First-principles data

Formula & Case & Theory & Remark & Result \\
\hline
surface dissociation step SiHCH3* + * → SiCH3* + H* on Co/Si-terminated CoSi(100) & - & harmonic transition-state theory on r2SCAN+rVV10//rev-vdW-DF2 & the same calculation in rev-vdW-DF2 missed its lab check on barriers; the slab's lower magnetic state isn't used & log10 k_fwd (s⁻¹) at 200 °C 9.5; log10 k_fwd (s⁻¹) at 300 °C 10.2; log10 k_fwd (s⁻¹) at 400 °C 10.8 \\
the reaction SiH2OC(CH3)(CHC(CH3)(O))* → SiHOC(CH3)(CHC(CH3)(O))* + H* on Co/Si-terminated CoSi2(110) & - & harmonic transition-state theory on r2SCAN+rVV10//rev-vdW-DF2 & the same calculation in rev-vdW-DF2 missed its lab check on barriers & log10 k_fwd (s⁻¹) at 200 °C 12.1; log10 k_fwd (s⁻¹) at 300 °C 12.4; log10 k_fwd (s⁻¹) at 400 °C 12.6; log10 of the reverse rate constant in s⁻¹ at 300 °C, per site at unit coverages 13.1 \\
the reaction Ir(MeCp)(cod)* → Ir(cyclo[CCH2CH2CHCHCH2CH2CH])(MeCp)* + H* on Ir(111) precovered with 0.6 (MeCp) per nm² & 1.61 nm² cell, cod: 1,5-cyclooctadiene & harmonic transition-state theory on RPBE//rev-vdW-DF2 & may be too fast, as any rise to the separated fragments isn't counted; the reactant is unbound in this method, so this means little & log10 k_fwd (s⁻¹) at 200 °C -7.5; log10 k_fwd (s⁻¹) at 300 °C -4.2; log10 k_fwd (s⁻¹) at 400 °C -1.9 \\
the reaction CH3C* → CH2C* + H* on Ru(10-15) & - & harmonic transition-state theory on optB88-vdW//rev-vdW-DF2 & the same calculation in rev-vdW-DF2 missed its lab check on barriers & log10 k_fwd (s⁻¹) at 200 °C 8.3; log10 k_fwd (s⁻¹) at 300 °C 9.0; log10 k_fwd (s⁻¹) at 400 °C 9.5; log10 of the reverse rate constant in s⁻¹ at 300 °C, per site at unit coverages 4.9 \\
dissociation of adsorbed NHN into adsorbed N2 and H on W(110) & - & harmonic transition-state theory on r2SCAN+rVV10//rev-vdW-DF2 & the same calculation in rev-vdW-DF2 missed its lab check on barriers & log10 k_fwd (s⁻¹) at 200 °C 1.9; log10 k_fwd (s⁻¹) at 300 °C 3.9; log10 k_fwd (s⁻¹) at 400 °C 5.4; log10 of the reverse rate constant in s⁻¹ at 300 °C, per site at unit coverages -2.4 \\
dissociation of adsorbed SiF4 into adsorbed SiF3 and F on Mo(111) & - & harmonic transition-state theory on optB88-vdW//rev-vdW-DF2 & the same calculation in rev-vdW-DF2 missed its lab check on barriers; DFT didn't follow the whole path & log10 k_fwd (s⁻¹) at 200 °C 11.4; log10 k_fwd (s⁻¹) at 300 °C 11.6; log10 k_fwd (s⁻¹) at 400 °C 11.7; log10 of the reverse rate constant in s⁻¹ at 300 °C, per site at unit coverages -0.7; common logarithm of the reaction probability per molecule striking the surface from the gas at 300 °C -0.3 \\
Ti(NH)I3(ad) → Ti(HI)NI2(ad) on TiN(100) (N/Ti-terminated) & - & harmonic transition-state theory on RPBE//rev-vdW-DF2 & - & log10 k_fwd (s⁻¹) at 200 °C -11.7; log10 k_fwd (s⁻¹) at 300 °C -7.3; log10 k_fwd (s⁻¹) at 400 °C -4.2 \\
IrH* + H* → Ir* + H2* on IrAl(110) (mixed Al/Ir termination) & - & harmonic transition-state theory on RPBE//rev-vdW-DF2 & no saddle was found on the path & log10 of the forward rate constant in site⁻¹ s⁻¹ at 200 °C and unit coverages 5.7; log10 of the forward rate constant in site⁻¹ s⁻¹ at 300 °C and unit coverages 7.6; log10 of the forward rate constant in site⁻¹ s⁻¹ at 400 °C and unit coverages 8.9; log10 of the reverse rate constant in s⁻¹ at 300 °C, per site at unit coverages 13.1 \\
the reaction cyclo[C(CH3)CH2CH2CH2CH2]* → cyclo[C(CH3)CH2CH2CH2CH]* + H* on Si-terminated ZrSi2(021) (axes c < a < b) & - & harmonic transition-state theory on optB88-vdW//rev-vdW-DF2 & the same calculation in rev-vdW-DF2 missed its lab check on barriers & log10 k_fwd (s⁻¹) at 200 °C -0.1; log10 k_fwd (s⁻¹) at 300 °C 2.0; log10 k_fwd (s⁻¹) at 400 °C 3.6; log10 of the reverse rate constant in s⁻¹ at 300 °C, per site at unit coverages 2.0 \\
surface reaction CH2CH_ads → CH2_ads + CH_ads on NiSi2(111), Si termination & - & harmonic transition-state theory on rev-vdW-DF2 & this method missed its lab check on barriers & log10 k_fwd (s⁻¹) at 200 °C -8.3; log10 k_fwd (s⁻¹) at 300 °C -4.7; log10 k_fwd (s⁻¹) at 400 °C -2.2; log10 of the reverse rate constant in s⁻¹ at 300 °C, per site at unit coverages 4.5 \\
splitting of adsorbed BH2N(C(CH3)(NCH3))(CH3) into surface-bound BH2 and N,N'-dimethylacetamidinate fragments on the (111) face of nickel & Me-amd: N,N'-dimethylacetamidinate & harmonic transition-state theory on r2SCAN+rVV10//rev-vdW-DF2 & the same calculation in rev-vdW-DF2 missed its lab check on barriers & log10 k_fwd (s⁻¹) at 200 °C 4.0; log10 k_fwd (s⁻¹) at 300 °C 5.7; log10 k_fwd (s⁻¹) at 400 °C 6.9; log10 of the reverse rate constant in s⁻¹ at 300 °C, per site at unit coverages 9.4; common logarithm of the reaction probability per molecule striking the surface from the gas at 300 °C 0.0 \\
reaction H2O* + Cl* → HCl* + OH* on Mo/Si-terminated tetragonal MoSi2(110) & - & harmonic transition-state theory on r2SCAN+rVV10//rev-vdW-DF2 & the same calculation in rev-vdW-DF2 missed its lab check on barriers & log10 of the forward rate constant in site⁻¹ s⁻¹ at 200 °C and unit coverages 3.0; log10 of the forward rate constant in site⁻¹ s⁻¹ at 300 °C and unit coverages 4.6; log10 of the forward rate constant in site⁻¹ s⁻¹ at 400 °C and unit coverages 5.7; log10 of the reverse rate constant in s⁻¹ at 300 °C, per site at unit coverages 11.7 \\
the reaction Ru(cyclo[CH2CHCHCHCHCH])* → Ru* + cyclo[CH2CHCHCHCHCH]* on Ru/Si-terminated CsCl-type RuSi(110) & - & harmonic transition-state theory on optB88-vdW//rev-vdW-DF2 & the same calculation in rev-vdW-DF2 missed its lab check on barriers; a much lower path may exist; DFT didn't follow the whole path & log10 k_fwd (s⁻¹) at 200 °C -6.4; log10 k_fwd (s⁻¹) at 300 °C -3.2; log10 k_fwd (s⁻¹) at 400 °C -1.0; log10 of the reverse rate constant in s⁻¹ at 300 °C, per site at unit coverages 7.8 \\
SiH2F(a) → SiH2(a) + F(a) on the Si-terminated (10-12) face of TaSi2 & - & harmonic transition-state theory on RPBE//rev-vdW-DF2 & the surface itself rearranges & log10 k_fwd (s⁻¹) at 200 °C 8.7; log10 k_fwd (s⁻¹) at 300 °C 9.3; log10 k_fwd (s⁻¹) at 400 °C 9.8; log10 of the reverse rate constant in s⁻¹ at 300 °C, per site at unit coverages 8.1 \\
CF2C(O)CC(CF3)O* → CC(CF3)O* + CF2CO* on Rh(211) & - & harmonic transition-state theory on rev-vdW-DF2 & this method missed its lab check on barriers & log10 k_fwd (s⁻¹) at 200 °C 3.5; log10 k_fwd (s⁻¹) at 300 °C 5.2; log10 k_fwd (s⁻¹) at 400 °C 6.4; log10 of the reverse rate constant in s⁻¹ at 300 °C, per site at unit coverages -1.6 \\
reaction Ti(CH3CH(CH3)O)2* + H* → Ti(CH3CH(CH3)O)* + CH3CH(CH3)OH* on Si-terminated C49-TiSi2(021) (axes a < c < b) & - & harmonic transition-state theory on RPBE//rev-vdW-DF2 & the surface itself rearranges; only an estimate, as no saddle converged & log10 of the forward rate constant in site⁻¹ s⁻¹ at 200 °C and unit coverages 1.4; log10 of the forward rate constant in site⁻¹ s⁻¹ at 300 °C and unit coverages 3.7; log10 of the forward rate constant in site⁻¹ s⁻¹ at 400 °C and unit coverages 5.3 \\